Computed values

LiLu3O5 (P-3, trigonal) was studied in DFT-HSE06, where its V/N equals 12.9 A^3/atom. Within DFT-r2SCAN, Ca4Gd3At17 (C2/m) is found to have a V/N of 47.5 A^3/atom.